Simulation summary

Within PBEsol ΔSCF on r2SCAN+rVV10 geometries, a C atom (bonded to H and 2 C; one of 5 alike) of intact adsorbed aniline on pristine (0001) facet of α-phase Al₂O₃ (adsorbate coverage of 0.73 per nm²) (remark: not checked against measurements) is found to have a C 1s core-level shift (CLS) vs. C bonded to H and 2 C in gas-phase aniline, averaged over 5 such atoms of 0.77 eV.
Within RPBE ΔSCF on r2SCAN+rVV10 geometries, a C atom (bonded to O and Co; one of 2 alike) of intact adsorbed dicobalt hexacarbonyl tert-butylacetylene on bare Rh(111) (coverage 1.01 per nm²) (remark: not checked against measurements; partly dissociated, with a bond stretched by over 18%; at best metastable, as a reacted form is lower) is found to have a core-level C 1s binding-energy shift (relative to C bonded to O and Co in gaseous CCTBA, a mean over 6 such atoms, after adding the adsorbate-free surface's work function) of -2.48 eV.
A C atom (in C5H13O2Si; bonded to 3 H and C) of reacted Si(nPr)(OMe)3 (split into C5H13O2Si (on W) and CH3O (on W)) on clean W(110) (adsorbate coverage of 0.67 per nm²) was studied in RPBE ΔSCF on r2SCAN+rVV10 geometries (remark: not checked against measurements; other products may be lower; the hole is probably overscreened in this small cell; a charge-transfer final state, so the main line may lie higher), where its core-level C 1s binding-energy shift (relative to C bonded to 3 H and C in gaseous Si(nPr)(OMe)3, after adding the adsorbate-free surface's work function) equals -0.24 eV.
A C atom (in C5MoO5; bonded to O and Mo, and to 3 Ta of the surface; one of 3 alike) of the adsorbed product of the step Mo(CO)6 → Mo(CO)5* + CO* on clean Ta(110) (adsorbate coverage of 0.81 per nm²) was studied in PBEsol ΔSCF on r2SCAN+rVV10 geometries (remark: not checked against measurements; the product may have lower forms), where its C 1s core-level shift (work function of the adsorbate-free surface added) with respect to C bound to O and Mo in gaseous molybdenum hexacarbonyl equals -3.87 eV.
Within r2SCAN ΔSCF on r2SCAN+rVV10 geometries, a C atom (in C4H10Al; bonded to 3 H and C; one of 2 alike) of the adsorbed product of the step O-H* + AlEt3 → O-AlEt2* + C2H6 on hydroxylated hexagonal La₂O₃(0001) (10.0 OH/nm²) (adsorbate coverage of 0.83 per nm²) (remark: not checked against measurements; one of several forms of this termination; the surface is metastable, as it has a lower form; the product may have lower forms; a little less sure, as it converged slowly) is found to have a C 1s BE shift from gas-phase Et3Al (reference atom: C bonded to 3 H and C) of -1.57 eV and a ΔBE_final(C 1s) vs. C bonded to 3 H and C in gas-phase TEAL of -0.96 eV.
A C atom (bonded to 3 H and C; one of 4 alike) of intact adsorbed Zr(NEtMe)4 on pristine p(2×2)-reconstructed Si(100) with buckled dimers (adsorbate coverage of 0.42 per nm²) was studied in HSE06 ΔSCF on r2SCAN+rVV10 geometries (remark: not checked against measurements; partly dissociated, with a bond stretched by over 18%), where its C 1s chemical shift with respect to C bonded to 3 H and C in TEMAZ vapor equals 0.15 eV.
Within PBEsol ΔSCF on r2SCAN+rVV10 geometries, a C atom (in C2H5; bonded to 3 H and C) of reacted GaEt3 (split into C4H10Ga (on O) and C2H5 (on Zn)) on hydroxylated w-ZnO(0001) with a bridging OH coverage of 5.6 nm⁻² (adsorbate coverage of 0.92 per nm²) (remark: not checked against measurements; the slab has an unscreened polarization field; other products may be lower) is found to have a C 1s core-level shift with respect to C bound to 3 H and one C in gas-phase triethylgallium of -2.72 eV.
A C atom (bonded to 3 F and C; C-F 1.33 to 1.35 Å, C-C 1.53 Å) of intact adsorbed hexafluoroacetylacetone (enol) on clean Pt(111) (adsorbate coverage of 0.94 per nm²) was studied in PBEsol ΔSCF on r2SCAN+rVV10 geometries (remark: not checked against measurements), where its core-level C 1s binding-energy shift (relative to C bonded to 3 F and C in gaseous Hhfac, 1.32, 1.34, 1.35 and 1.54 Å from its heavy neighbours, after adding the adsorbate-free surface's work function) equals -2.00 eV.